Computed values

NH2/H-terminated GaN(10-10) (one NH2 on each surface Ga, one H on each surface N), band of the N-H stretch of weakly hydrogen-bonded NH bonded to three Ga (one mode per cell) at the reacting site before the step N-H* + HfCl4 → N-HfCl3* + HCl, 1.0 nm² cell by DFT (PBEsol) => harmonic frequency ω 3194 cm-1
H interstitial near the SiO2/GaN(1-100) interface, 2.1 Å into the amorphous SiO2 from interface 1, bonded to 1 O at charge +1, bonded to 1 Ga at charge -1 by HISS (remark: one site in one model; the H stays a proton, with its electrons on the stack's own atoms; its depth differs with its charge; the same calculation in HSE06 missed its lab check) => effective U for charge state 0 -0.18 eV
pristine Mo(110), surface Mo atom (bonded to 10 Mo, and to W and Cl of the adsorbate; level with the adsorbate-free surface's top heavy atom) beside reacted WCl6 (split into Cl2W (on Mo) and 4 × Cl (on Mo)), coverage 0.89 per nm² by r2SCAN on r2SCAN+rVV10 geometries (remark: other products may be lower) => Bader charge on Mo in the ground state 0.11 e, Bader charge on core-ionised Mo, counting the hole's positive charge -0.35 e
divanadium nitride (V2N) (P-31m), Ir_V, rich limits set by the pure elements or spontaneous vacancies, ignoring other compounds by optB86b-vdW on r2SCAN geometries (remark: not checked against measurements) => Ir impurity formation energy in the V-rich limit, referenced to bulk Ir 2.68 eV, Ir impurity formation energy in the N-rich limit, referenced to bulk Ir 1.04 eV
cadmium telluride (CdTe), V_Cd-V_Cd, in its lowest form at each charge by DD-r2SCAN (remark: not checked against measurements) => relaxation volume of the defect with charge -2, electron chemical potential at the VBM -37.3 Å³, relaxation volume for q = -2, EF at the CBM -64.2 Å³, minimum dE_f/dε over defect orientations for biaxial tensile strain in the (001) plane, q = -2, EF at the VBM 39 meV/%, max. slope of formation energy vs. (001) biaxial tensile strain across orientational variants of the defect, q = -2, EF = VBM 115 meV/%, strain sensitivity of the defect formation energy under [110] uniaxial tensile stress, signed minimum over orientations (q = -2, Fermi level at VBM) 17 meV/%, formation energy change per unit tensile strain under [110] uniaxial stress, highest value over orientations, q = -2, EF at the valence band maximum 80 meV/%
molybdenum phosphide (MoP) (P-6m2), gold diffusion via vacancies, on P's site, paired with a vacancy of P, rich limits set by the pure elements or spontaneous vacancies, ignoring other compounds by optB86b-vdW on r2SCAN geometries (remark: the same calculation in r2SCAN missed its lab check; diffusion in real samples may be far faster) => diffusion activation energy at the equilibrium vacancy concentration under Mo-rich conditions 3.43 eV, diffusion activation energy at the equilibrium vacancy concentration under P-rich conditions 4.80 eV
bare AlN(10-10), surface N atom (bonded to 4 Al; 0.1 Å below the adsorbate-free surface's top heavy atom) beside intact adsorbed Mo(CO)6, coverage 1.08 per nm² by r2SCAN+rVV10 (remark: a bond of the surface opens) => min. N-Al bond distance 1.87 Å, maximum bond distance r_max(N–Al) 1.99 Å
ferroelectric orthorhombic hafnium oxide, Ta_Hf, charge -1, spin 1, about C1 symmetry by hybrid DFT (HSE06) (remark: the electron may be partly the host's own) => N↑ − N↓ summed over all Hf atoms 0.16 electrons, N↑ − N↓ summed over all O atoms 0.50 electrons, N↑ − N↓ summed over all Ta atoms 1.34 electrons
thermal ALD of ZrAl3 on Al-terminated D023-ZrAl3(110) from ZrCl4, then AlCl3, then H2, doses: 10 Pa for 2 s then 100 Pa for 10 s then 100 Pa for 10 s, with 5 s purges by a mean-field microkinetic model on optB88-vdW//rev-vdW-DF2 (worse than guessing on published processes) (remark: this model missed its lab check; etching; that may be false, as this functional puts deposition too far uphill) => net Al loading per cycle at T = 300 °C -9.1 atoms/nm², net Zr loading per cycle at T = 300 °C -3.0 atoms/nm²
Al8As7Sb (F-43m), K_Al, an ordered alloy, on the 16e site with 4 As neighbours at a mean 2.48 Å, with the pure elements as reservoirs by r2SCAN with HSE06 band edges + a polaron self-interaction correction (remark: not converged with the cell's size; not checked against measurements) => midgap formation energy 3.09 eV, most stable charge state with the Fermi level at midgap -1 e
sublimation 1/3 Ag3(C10H10F7N2)3(s) → AgC10F7H10N2(g) (C10H10F7N2 has SMILES CC(C)(C)c1cc(C(F)(F)C(F)(F)C(F)(F)F)n[n-]1), molecular crystal, space group P21/c, 4 formula units per primitive cell, an ordered model of a disordered crystal by rev-vdW-DF2 (remark: this method missed its lab check on differences between like compounds; this functional's sublimation energies depend on the pseudopotentials) => sublimation energy excluding zero-point and thermal contributions 276.6 kJ mol⁻¹, sublimation enthalpy at 298 K, estimated as the static lattice energy magnitude minus 2RT 271.6 kJ mol⁻¹
isolated Mo atom dissolved in a-SiOₓ of composition x = 1.75, charge 0, mean over cells' lowest sites by PBEsol on r2SCAN geometries (remark: not checked against measurements; the glass is a bond-switching model) => solution energy referenced to bulk Mo 5.37 eV, incorporation energy relative to an isolated Mo atom -1.75 eV
S on N's site with added H near the interface of Si3N4 on the polar faces of GaN, 3.9 Å into the GaN from interface 1, the Ga face, (0001), of GaN against Si3N4 by TASK (remark: one site in one model; shallow levels aren't counted) => stable defect charge at EF − EV = 0, with EV that of GaN 2 e, stable charge state for the Fermi level at the GaN conduction band minimum 0.00 e
In-Ga-O in the amorphous phase (In:Ga at. ratio 3:1), In atom (bonded to 6 O; 3.75 Å from the defect) at an O vacancy holding one H (charge +1; as H on metal; the missing O was bonded to 4 In; nearest metals In at 2.0 Å, In at 2.2 Å, In at 2.4 Å, In at 2.6 Å and In at 3.3 Å) by LAK on r2SCAN geometries (remark: such values missed their lab check, which had only other elements; a learned potential made the glass) => ¹¹⁵In quadrupolar coupling constant C_Q 178 MHz
loss of SiI3 from adsorbed cyclo[CH(SiI3)CHCHCHCH] to give Cp(ads) and SiI3(ads) on hexagonal MoSi2(10-11) terminated by silicon by optB88-vdW//rev-vdW-DF2 (remark: the same calculation in rev-vdW-DF2 missed its lab check) => transition-state energy relative to the adsorbed reactant 1.15 eV, ETS − E(gas-phase reactant) -0.55 eV
dimolybdenum carbide (Mo2C) (Pbcn), F_i, under 1 bar of F2, if no compound forms by RPBE on rescaled r2SCAN geometries (remark: not checked against measurements) => log₁₀ solubility of F (F/host atomic ratio) at 100 °C -19.6, log₁₀ solubility of F (F/host atomic ratio) at 400 °C -12.7, log₁₀ solubility of F (F/host atomic ratio) at 800 °C -9.4
gallium arsenide (GaAs), Cr_Ga, in its lowest form at each charge by hybrid DFT (HSE06) => CTL (+1/0) referenced to the valence band edge, cell volume changed hydrostatically by -1.5% 0.107 eV, CTL (+1/0) referenced to the valence band edge, cell volume changed hydrostatically by +1.5% 0.110 eV, (+1/0) charge transition level above the VBM at -1% strain under uniaxial stress along [110], most favorable defect orientation 0.031 eV, (+1/0) charge transition level above the VBM at +1% strain under uniaxial stress along [110], most favorable defect orientation 0.025 eV
α-AlF3(11-20), reaction Al(C2H5)* + F* + Zn(C2H5)2(g) → Al(C2H5)2* + ZnF(C2H5)(g) at a top Al atom (originally bonded to 5 F), 1.39 nm² cell by rev-vdW-DF2//r2SCAN+rVV10 (remark: not checked against measurements; a state may be metastable) => ΔE_rxn for the ligand-uptake step 2.01 eV
reaction Rh(C2H4)2(acac)* → Rh(C2H4)2* + acac* on Rh(211) precovered with 5.6 Al per nm², 1.78 nm² cell, acac: acetylacetonate by optB88-vdW//rev-vdW-DF2 (remark: the same calculation in rev-vdW-DF2 missed its lab check on clean surfaces' barriers) => ETS − E(gas-phase reactant) -2.72 eV
Ga2O3 with an amorphous structure, Ga atom (neighbours O at 1.79, 1.88 and 1.88 Å; H at 1.62 Å; nearest metal Ga at 3.09 Å; 1.62 Å from the defect) at an O vacancy holding one H (charge +1; as H on metal; the missing O was bonded to 3 Ga; nearest metals Ga at 1.9 Å, Ga at 2.0 Å, Ga at 2.4 Å, Ga at 2.8 Å and Ga at 3.6 Å) by LAK ΔSCF on r2SCAN geometries (remark: not checked against measurements; a learned potential made the glass; without the cell's charged background, about 0.2 eV higher per unit of positive charge) => Ga 2p XPS binding energy shift vs. the mean over Ga atoms in the defect-free film 0.11 eV
vanadium nitride (VN) (P-6m2), palladium diffusion via vacancies, on N's site, paired with a vacancy of N by optB86b-vdW on r2SCAN geometries (remark: not checked against measurements; the host rearranges differently round the pair and the lone vacancy) => vacancy–solute binding energy, positive for attraction 1.03 eV
bare monoclinic ZrO2(-111), etch step *OH + *OH → *O + H2O(g) (H2O forming from OH and a neighbouring OH; once the site has reacted with 2 HCl), 1.33 nm² cell by transition-state theory on ωB97M-V//r2SCAN+rVV10 (remark: not checked against measurements; the initial surface may have a lower form; the products lie above the transition state) => log10 of the rate constant for crossing the barrier (in s⁻¹) at 25 °C -13.1, log10 of the rate constant for crossing the barrier (in s⁻¹) at 250 °C -1.8, log10 of the rate constant for crossing the barrier (in s⁻¹) at 600 °C 4.3
rhenium (Re) (P6_3/mmc), self-supporting film (orientation (10-11), thickness 0.42 nm), 4 atomic layers, both faces Re-terminated and cut 0.35 Å above the next layer by RPBE on rescaled r2SCAN geometries (remark: this method missed its lab check on elements' work functions) => work function Φ 4.65 eV
amorphous InGaZnO4 slab bearing 6.9 OH per square nanometer of surface, band of the symmetric Mo-O stretch of O bonded to Mo (one mode per cell) at the reacting site before the step O-H* + O-MoO2Cl* → (O)2MoO2* + HCl (earlier: MoO2Cl2 binds at O-H and loses Cl as HCl), 1.2 nm² cell by r2SCAN+rVV10 (remark: one small patch, and a learned potential made the glass) => d_avg of the bonds involved in the stretching mode 1.700 Å, Cartesian interatomic force constant along the bond 45.0 eV/Å²